DFT results

At the DFT-r2SCAN level, HgS2Sn in P3m1, no. 156 shows a conduction-band effective mass of 0.55 mₑ.
According to DFT-PBEsol, HgMg2Te3 in Imm2, no. 44 has an orientationally averaged effective hole mass (harmonic average) of 0.291 mₑ, a Voigt–Reuss–Hill shear modulus of 12.24 GPa, a VRH Young's modulus of 33.15 GPa, a ν (Hill average) of 0.354 and an aggregate compressional wave velocity VP of 3.236 km/s.
According to mBEEF, GaLi8 in I4/mmm, no. 139 (remark: doubtful) has a density of electronic states g(E) within roughly 0.2 eV on either side of the Fermi level of 0.350 states/eV per atom.
At the DFT-HSE06 level, NiSn2U in P4/nmm, no. 129 (remark: not the ground state) shows a density of electronic states g(E) within roughly 0.2 eV on either side of the Fermi level of 0.513 states/eV per atom, a spin polarization near the Fermi level of 17.20 % and a highest spin moment of any atom of 1.975 μB.
When Na (Im-3m) is measured, the bulk modulus is 6.8 GPa (isothermal). According to DFT (LDA), Na in Im-3m has a K0 of 10 GPa.
At the DFT-r2SCAN level, GeSi2Sn3 in C222, no. 21 shows a heat of formation of 0.1 eV/atom.
At the DFT-r2SCAN level, Ag3AlGa2S6 in P31c (+0.8% uniaxial strain along [11-20]) shows a cell parameter along the c axis of 13.67 angstrom, a mass per unit volume of 5.042 g/cm3, an average distance from each atom to its closest neighbor of 2.419 angstrom, a shortest Ag–X distance (X in the first shell) of 2.421 angstrom, a maximum first-shell bond length around silver of 2.753 angstrom and a mean lateral strain ε_lat of -0.245 %.
According to DFT-HSE06, AsCdGeP in I2_12_12_1, no. 24 has a calculated VBM–CBM gap of 1.1 eV.